DFT results

Within DFT (r2SCAN), Zn_Ni (site 1 of 4) in tetragonal Ni9In2Sn (P4/mmm, tetragonal) (1 in 36) is found to have a unit cell dimension a of 3.720 Å, a cell parameter along the c axis of 11.00 Å, a ⟨d⟩ from the doped site to its 12 NNs of 2.628 Å and a ΔV_atom/V_atom of 0.522 %.

Within DFT (r2SCAN), Ir_Pt in orthorhombic NbPtSi (Pnma, orthorhombic) (1 in 8) is found to have a unit cell dimension a of 6.465 Å, a cell length b of 3.811 Å, a cell parameter along the c axis of 7.368 Å, a ⟨d⟩ from the doped site to its 4 NNs of 2.415 Å and a ΔV_atom/V_atom of -0.412 %.

Mn_Ti in hexagonal Ti2Si3 (P6_3/mmc, hexagonal) (1 in 16) was studied in DFT (r2SCAN), where its unit cell dimension a equals 3.584 Å, its cell parameter along the c axis equals 14.80 Å, its ⟨d⟩ from the doped site to its 7 NNs equals 2.565 Å and its ΔV_atom/V_atom equals -0.480 %.

CaTlTeI (R3m) was studied in r2SCAN+rVV10, where its unit cell dimension a equals 4.510 Å, its cell parameter along the c axis equals 25.33 Å, its mass density equals 5.572 g/cm^3, its ⟨d_NN⟩ equals 3.178 Å and its mean layer spacing equals 8.442 Å.

Within DFT (r2SCAN), orthorhombic La2Rh4NiAs3 (C222, orthorhombic) is found to have a unit cell dimension a of 5.992 Å, a cell length b of 5.996 Å and a cell parameter along the c axis of 10.07 Å.

Within DFT (r2SCAN), Mo_Cr in cubic FrCrN2 (Fd-3m, cubic) (1 in 8) is found to have a unit cell dimension a of 8.280 Å, a ⟨d⟩ from the doped site to its 4 NNs of 1.873 Å and a ΔV_atom/V_atom of 2.253 %.

Mn3Al2Si3 (P-1) was studied in DFT (r2SCAN), where its unit cell dimension a equals 4.622 Å, its cell length b equals 6.377 Å and its cell parameter along the c axis equals 7.527 Å.

Within r2SCAN+rVV10, B substituting for Te in Hf3Te2 (I4/mmm) (25% B) is found to have a unit cell dimension a of 3.578 Å, a cell parameter along the c axis of 18.21 Å, a ⟨d⟩ from the doped site to its 5 NNs of 2.476 Å and a ΔV_atom/V_atom of -5.857 %.